DFT results

Calculations on Ge on Zr's site next to interstitial O in monoclinic ZrO2 (P21/c) (charge +2, on the O site with 3 Zr at 2.05 to 2.16 Å) with r2SCAN meta-GGA yield a Bader charge of Zr (one atom 3.6 Å from the defect's centre) of 2.68 e, a Bader charge of O (one atom 3.7 Å from the defect's centre) of -1.33 e and a Bader charge of Zr (one atom 4.0 Å from the defect's centre) of 2.68 e.